{"formula": "thermal ALD of Cu on Cu(111) from [CuI]3, then CH3CH2I, then H2", "case": "doses: 10 Pa for 2 s then 100 Pa for 10 s then 100 Pa for 10 s, with 5 s purges", "xc": "a mean-field microkinetic model on optB88-vdW//rev-vdW-DF2 (worse than guessing on published processes)", "remark": "this model missed its lab check; growth may be false or begin too cold, as the functionals may put it too far downhill; self-limited growth", "net Cu growth per cycle (300 °C) [atoms/nm²]": 0.60}